Calculations on an In atom (bonded to 5 O at 2.08 to 2.23 Å) in low-density amorphous InGaZnO$_{4}$ (5.24 g/cm³) (no defects, quench #5) with r²SCAN (remark: such values missed their lab check, which had only other elements; a learned potential made the glass) yield a quadrupole coupling C_Q of ¹¹⁵In of 158 MHz and a field-gradient asymmetry η of 0.41.

Calculations on an In atom (bonded to 5 O at 1.99 to 2.23 Å) in amorphous In-Ga oxide (In:Ga = 2:1) (defect-free, quenched sample 1) with HSE06 on r²SCAN geometries (remark: such values missed their lab check, which had only other elements; a learned potential made the glass; the sign means little, as η is near 1) yield a quadrupole coupling C_Q of ¹¹⁵In of 222 MHz.

Calculations on an In atom (bonded to 6 O; 3.75 Å from the defect) at interstitial H (charge +1; as a hydroxyl; nearest metals In at 2.6 Å, In at 2.6 Å, In at 2.7 Å, In at 3.1 Å and In at 3.3 Å) in amorphous In$_{2}$O$_{3}$ with HSE06 on r²SCAN geometries (remark: such values missed their lab check, which had only other elements; a learned potential made the glass) yield a quadrupole coupling C_Q of ¹¹⁵In of -249 MHz.

Calculations on an In atom (bonded to 5 O; 3.45 Å from the defect) at interstitial H (charge -1; as H on metal; nearest metals In at 1.8 Å, Ga at 2.0 Å, Ga at 2.6 Å, Zn at 2.8 Å and In at 3.4 Å) in amorphous oxide with a metal composition of In:Ga:Zn = 5:1:3 with r²SCAN (remark: such values missed their lab check, which had only other elements; a learned potential made the glass; usually not the lowest form at this charge; the sign means little, as η is near 1) yield a quadrupole coupling C_Q of ¹¹⁵In of -149 MHz and a field-gradient asymmetry η of 0.97.